At the EV93 level, CdMg3CsAs3 (No. 25) shows an effective mass of electrons of 0.39 m_0.

At the vdW-DF level, rock salt zirconium mononitride shows a mean density of states in a window of roughly ±0.2 eV centred on E_F of 0.352 states/eV per atom and an average Fermi velocity of 9.786 10⁵ m/s.

At the LDA level, Os2ScGe2 (No. 139) shows a mean density of states in a window of roughly ±0.2 eV centred on E_F of 0.647 states/eV per atom.

At the r²SCAN+D3(BJ) level, C18H14N2S4 (No. 14) ((100)-plane biaxial strain: +1%) shows a maximum first-shell S–neighbour separation r_max of 1.743 Å.

At the HSE06 level, In2Cu2S3Te (No. 5) (at p = 4 GPa) shows an average volume per atom of 22.3 Å3/atom.

At the PBEsol level, FeCaBaN2 (No. 12) shows a net magnetization of 0.38 μB/atom.

According to PBEsol, ZnIr3La4 (No. 25) has an enthalpy of formation of -0.57 eV/atom.

According to r²SCAN+rVV10, WRh2 (I4/mmm) (remark: doubtful: it includes the strain energy of another functional's geometry) has an enthalpy of formation of -0.15 eV/atom.

At the r²SCAN level, Ge6Pb2O (No. 164) shows a mean density of states in a window of roughly ±0.2 eV centred on E_F of 0.353 states/eV per atom.

According to evGW0@r²SCAN, CTe2 (Pa-3) has a calculated smallest valence-to-conduction band gap at the same k-point of 2.740 eV.

According to v2-sregTM, Ni2RhFe7 (No. 156) (remark: doubtful) has a mean density of states in a window of roughly ±0.2 eV centred on E_F of 1.065 states/eV per atom, a spin polarisation of the electronic states near the Fermi level of -12.89 % and a largest on-site spin moment of 2.528 μB.

According to r²SCAN, HfBi12O20 (No. 197) has an effective mass of electrons of 0.54 m_0.